orthorhombic Bi₂SiO₅ [Aem2, no. 39]
functional: r²SCAN
highest hole effective mass in any crystal direction: 4.65 mₑ
vertical energy spacing from the valence band edge to the next band below: 0.40 eV
minimum energy separation to the next conduction band for states near the CBM: 0.91 eV
smallest separation ΔE_min to the next band for near-edge hole states: 0.31 eV

Pt3O6(NO2)(NO3) [P312]
functional: r²SCAN+D4
D_calc: 5.99 g/cm3
energy relative to the most stable decomposition products: 89 meV per atom

NaGaOSe [P63/m]
functional: G0W0 from r²SCAN, before the exciton
calculated G₀W₀ quasiparticle gap (excitonic effects neglected): 4.75 eV

orthorhombic SrPdTl₂ intermetallic [Cmcm, no. 63]
functional: r²SCAN
minimum plasma frequency over all directions: 3.84 eV
intraband plasma frequency maximised over crystal directions: 4.82 eV
Fermi velocity (RMS average): 6.03 10⁵ m/s
product of bulk resistivity and electron mean free path: 16.7 10⁻¹⁶ Ω m²
resistivity–mean free path product along the most favorable axis: 13.6 10⁻¹⁶ Ω m²
ρ0λ along the worst transport axis: 20.2 10⁻¹⁶ Ω m²

tetragonal lithium palladium hydride (LiPd₂H) [I4/mmm, no. 139]
functional: r²SCAN
D_calc: 8.38 g/cm3
energy relative to the most stable decomposition products: 9 meV per atom
atomization energy per atom: 3.36 eV/atom
D(EF): 0.30 per eV per atom

cubic scandium chromium oxide (Sc₂Cr₃O₁₂) [Ia3̄d, no. 230]
functional: r²SCAN, Reuss's bound at 300 K
r2SCAN Reuss-averaged bulk modulus at 300 K: 44.7 GPa

trigonal Hf₂N₂S [P3̄m1, no. 164]
functional: r²SCAN, of the electrons alone, at long wavelengths
birefringence Δn: 0.017
refraction index: 2.817

orthorhombic barium ruthenium germanide (BaRu₂Ge₂) [Fddd, no. 70]
functional: r²SCAN
average 700–1350 nm optical absorption per particle volume for a small spherical nanoparticle in water: 6.4 μm² per μm³
average 400–700 nm optical absorption per particle volume for a small spherical nanoparticle in water: 17.5 μm² per μm³

cubic Rb₃TeF [Pm3̄m, no. 221]
functional: HSE
calculated Eg: 3.03 eV

monoclinic YCH [C2/m, no. 12]
functional: r²SCAN
V/N: 13.0 Å³ per atom

ScTaO4 [Pnc2]
functional: r²SCAN
remark: without LO-TO splitting
top zone-centre optical mode: 856 1/cm

tetragonal barium lead scandium oxide (BaPbSc₂O₅) [P4mm, no. 99]
functional: r²SCAN
D_calc: 6.28 g/cm3
energy relative to the most stable decomposition products: 130 meV per atom
atomization energy per atom: 5.97 eV/atom

monoclinic Cu₂SiSe₃ [Cc, no. 9]
functional: r²SCAN+rVV10
D_calc: 5.32 g/cm3
energy relative to the most stable decomposition products: 17 meV per atom
atomization energy per atom: 3.87 eV/atom
experiment: density = 5.15 g/cm³ (β, monoclinic)

Zr5ZnSb3 [P63/mcm]
functional: r²SCAN
V/N: 21.0 Å³ per atom

tetragonal yttrium zirconium antimonide (YZrSb) [I4/mmm, no. 139]
functional: r²SCAN
D_calc: 6.57 g/cm3
atomization energy per atom: 5.06 eV/atom
D(EF): 0.92 per eV per atom

cubic AlBa₂SbO₆ [Fm3̄m, no. 225]
functional: r²SCAN, averaged at 300 K
direction-averaged hole mass: 1.81 mₑ

trigonal TaNbSn intermetallic [P3₁12, no. 151]
functional: r²SCAN
V/N: 19.2 Å³ per atom

trigonal lithium cobalt fluoride (Li₃CoF₅) [P3, no. 143]
functional: derived from harmonic phonons (r²SCAN+U, with PBEsol+U's Born charges)
CV/V (r2SCAN+U, harmonic, T = 298 K): 3.66 MJ/(m³·K)

monoclinic rubidium tantalum molybdenum oxide (RbTaMoO₆) [C2, no. 5]
functional: r²SCAN
formation enthalpy: -2.58 eV/atom

tetragonal sodium aluminum bromide (NaAlBr₄) [I4̄2m, no. 121]
functional: r²SCAN+rVV10
D_calc: 3.20 g/cm3
energy relative to the most stable decomposition products: 25 meV per atom
atomization energy per atom: 3.24 eV/atom

hexagonal CaGaSn intermetallic [P6₃/mmc, no. 194]
functional: GGA-PBEsol
total magnetic moment per atom: 0.00 μB/atom

trigonal calcium bismuth bromide (CaBi₂Br₂) [P3̄m1, no. 164]
functional: r²SCAN+rVV10, averaged at 300 K
direction-averaged hole mass: 0.37 mₑ

orthorhombic barium nickel titanium oxide (Ba₂NiTiO₅) [Pmmm, no. 47]
functional: r²SCAN+rVV10
D_calc: 6.35 g/cm3
energy relative to the most stable decomposition products: 66 meV per atom
atomization energy per atom: 5.98 eV/atom

Na4CuAgSb2 [C2/m]
functional: r²SCAN+rVV10, averaged at 300 K
direction-averaged hole mass: 0.56 mₑ

cubic scandium ruthenium carbide (ScRu₃C) [Pm3̄m, no. 221]
functional: GGA-PBEsol
D_calc: 9.12 g/cm3
D(EF): 0.65 per eV per atom

monoclinic Hg₃S₂C₂N₂ [C2/m, no. 12]
functional: r²SCAN+D4
total magnetic moment per atom: 0.00 μB/atom

trigonal SrMg₂Bi₂ intermetallic [P3̄m1, no. 164]
functional: r²SCAN+rVV10
remark: with a line 82% as strong at 210 cm⁻¹
ν (strongest Raman line): 89 1/cm

monoclinic thallium indium sulfide (TlIn₅S₈) [C2/m, no. 12]
functional: r²SCAN+rVV10
V/N: 23.4 Å³ per atom

hexagonal ZrBe₂ intermetallic [P6/mmm, no. 191]
functional: r²SCAN
formation enthalpy: -0.19 eV/atom

Tl6SeCl4 [P4/mnc]
functional: r²SCAN+rVV10
orientation-averaged dn/dp: 87.29 10⁻³ per GPa
highest photoelastic stress coefficient: 88.51 per TPa
maximum acousto-optic figure of merit M2 for longitudinal waves: 498.9 10⁻¹⁵ s³/kg
maximum Brillouin figure of merit n⁷p²/(ρv): 2287.3 10⁻⁹ m² s/kg

tetragonal ordered Mg₀.₂Cd₀.₈Se [I4̄, no. 82]
functional: r²SCAN+rVV10 with independent particles and r²SCAN+rVV10's gap
ε∞ (IPA): 6.15
spread of the absorption onset energy E_onset between polarisations: 0.01 eV

ullmannite-type IrSbSe [P2₁3, no. 198]
functional: HSE
calculated direct gap Eg^dir: 2.06 eV